Simulation summary

| compound | space group | case | functional | lowest optical phonon at the zone centre (negative if imaginary) [cm⁻¹] |
|---|---|---|---|---|
| Ba3PbO5 | P-43m | - | GGA-PBEsol | 38.61 |
| Ti₅Pt₄NiGe₅ (titanium platinum nickel germanide) | R3m | - | PET-OMat-S (machine-learned potential) | 43.45 |
| YSc₂InC (yttrium scandium indium carbide) | P4/mmm | - | GGA-PBEsol | 105.0 |
| Be₄ZnSe₅ (beryllium zinc selenide) | I-4m2 | - | PET-OMat-S+D3(BJ) (machine-learned potential) | 67.05 |
| RuCo2Si4 | R-3m | - | MACE-MPA-0 (machine-learned potential) | 109.3 |
| C₂₈H₂₂O₂S₄ | P2₁/c | pressurized to 1.5 GPa | rVV10 | 16.06 |
| VCoGe (vanadium cobalt germanide) | F-43m | - | PET-OMat-S (machine-learned potential) | 245.2 |
| IrTi4Al5 | P4/mmm | - | GGA-PBEsol | 70.47 |
| BaSr2CdTe4 | P2/m | - | MACE-MPA-0 (machine-learned potential) | -57.02 |
| Pt-Ag-Zn compound Pt₃AgZn₂ | P4/mmm | - | PET-OMAD-S (machine-learned potential) | 58.94 |
| Ta-V-W compound TaV₄W₅ | P4/mmm | - | GGA-PBEsol | 42.00 |
| C₂₄H₁₈N₆ | P-1 | pressurized to 0.5 GPa | r²SCAN+D3(BJ) | 46.98 |
| Zn2GeO4 | R-3 | -3% uniaxial strain along [0001], other dimensions held | PET-OMAD-S+D3(BJ) (machine-learned potential) | 46.99 |
| C₂H₄N₂S₂ | P2₁/c | - | HSE06+D3(BJ) | 47.95 |
| HfNi₆As (hafnium nickel arsenide) | P4/mmm | - | MACE-MPA-0 (machine-learned potential) | 101.1 |
| Fe-Co-Ga compound FeCo₄Ga | C2/m | - | MACE-MPA-0 (machine-learned potential) | 69.79 |